Simulation summary

InGaZnO$_{4}$ in a low-density amorphous state at 5.24 g/cm³, O atom (neighbours Ga at 1.87 Å (which has 4 O), Zn at 2.02 Å (3 O), In at 2.06 Å (4 O); 2.64 Å from the defect) at an O vacancy holding one H (charge +1; as H on metal; the missing O was bonded to 2 Ga and 1 Zn; nearest metals Ga at 1.7 Å, Zn at 1.8 Å, Ga at 2.8 Å, Zn at 3.4 Å and Ga at 3.7 Å) | LAK on r2SCAN geometries (remark: such values missed their lab check; a learned potential made the glass; the structure isn't a minimum in HSE06; includes a lasting rearrangement of the glass) | quadrupole coupling C_Q of ¹⁷O: 6.16 MHz | field-gradient asymmetry η: 0.39